Task: estimate the r²SCAN result for an In atom (bonded to 5 O; 2.99 Å from the defect) at an O vacancy holding one H (charge -1; as H on metal; the missing O was bonded to 3 In and 1 Zn; nearest metals In at 1.7 Å, Zn at 2.0 Å, Zn at 2.2 Å, Zn at 2.7 Å and Zn at 3.0 Å) in amorphous In-Zn-O with In:Zn = 1:3 (remark: such values missed their lab check, which had only other elements; a learned potential made the glass; it may ionize in a larger cell; metals trap two of the electrons, and in HSE06 such forms are almost never as stable as charge +1).
Answer: C_Q(¹¹⁵In) 175 MHz and asymmetry parameter of the nuclear quadrupole interaction 0.73

Task: estimate the RPBE result for vacancy-trapped oxygen in Ni (#225) (FM, O coordinated by 4 Ni, including the vacancy formation energy, relative to O2 gas) (remark: not checked against measurements).
Answer: solution energy E_sol excluding zero-point energy 1.02 eV and ZPE-corrected solution energy 1.02 eV

Task: estimate the r²SCAN result for the 90 O atoms in amorphous phase of In-Ga-Zn-O with 5:1:6 cation stoichiometry (sample 4, generated by quenching, no defect introduced) (remark: not checked against measurements; a learned potential made the glass).
Answer: mean O 1s core-level binding-energy shift for the 5 sites with 1 In, 1 Ga and 1 Zn nearest neighbors (initial state, relative to the mean of all O sites) -0.03 eV, initial-state contribution to the oxygen 1s binding-energy shift, averaged over the 3 sites bonded to 1 indium and 2 zinc atoms and referenced to the average of all oxygen sites -0.05 eV and initial-state contribution to the oxygen 1s binding-energy shift, averaged over the 18 sites bonded to 1 indium and 3 zinc atoms and referenced to the average of all oxygen sites -0.01 eV

Q: What does r²SCAN give for an O atom (bonded to 4 In at 2.15 to 2.31 Å) (the higher in coupling of 2 such) in amorphous In-Zn oxide (In:Zn = 5:1) (defect-free, quenched sample 1) (remark: such values missed their lab check; a learned potential made the glass)?
A: The ¹⁷O NMR quadrupolar coupling parameter C_Q is 2.86 MHz and the asymmetry parameter of the nuclear quadrupole interaction is 0.23.

Task: estimate the HSE06 result for an O vacancy near the interface of SiO2 on Si0.75Ge0.25(110) strained to Si (4.7 Å into the amorphous SiO2 from interface 2, at a site bonded to 2 Si) (remark: one site in one model; shallow levels aren't counted).
Answer: sole stable charge state within the Si0.75Ge0.25 band gap 0.00 e

Q: What does HSE06 (partly with r2SCAN force constants) + T-matrix and Boltzmann transport give for Ta incorporated on the Si sublattice (Ta_Si) in β-Si3N4 (#176) (q = +1, n_def = 1 × 10²⁰ cm⁻³, no scattering by free carriers) (remark: the same calculation in r2SCAN missed its lab check on dopants that give free carriers; the defect's scattering is probably a little low; this method makes the pure crystal's conductivity far too high)?
A: The average phonon-defect scattering rate at 2 THz is 12 ns⁻¹, the average phonon-defect scattering rate at 3 THz is 350 ns⁻¹, the average phonon-defect scattering rate at 4 THz is 480 ns⁻¹, the average phonon-defect scattering rate at 6 THz is 130 ns⁻¹, the average phonon-defect scattering rate at 8 THz is 120 ns⁻¹ and the average phonon-defect scattering rate at 12 THz is 110 ns⁻¹.

Q: What does HSE06 ΔSCF give for a Si atom (bonded to 1 O at 1.62 Å, 2 N at 1.75 to 1.76 Å and 1 Si at 2.32 Å; 1.4 Å from the defect's centre; 2.0 Å into the amorphous SiO2 from the interface at the Si face (0001) of 4H-SiC) at an O vacancy (charge 0; 3.0 Å into the amorphous SiO2 from the interface at the Si face (0001) of 4H-SiC) in a stack of nitrided SiO2 film on the polar 4H-SiC surfaces (remark: atoms' shifts narrowly missed their lab check; one small model of the interface; the frozen core made Si's shifts 12% too large in test molecules)?
A: The ΔE_B(Si 2p) relative to the same atom in the defect-free system is -0.88 eV.

Q: What does rev-vdW-DF2 give for SiCl2F* → SiCl2* + F* on the Si-terminated C54-TiSi2(111) surface (remark: not checked against measurements)?
A: The energy of reaction with all species adsorbed separately is 0.32 eV.